Task: estimate the VASP (mBJ) result for SiC (3C polytype, 20 µm layer, dopant conc. 4E+15 cm⁻³) (remark: an upper limit).
Answer: log₁₀ of the tunnelling current density J<sub>t</sub> at the breakdown voltage -20 A/cm²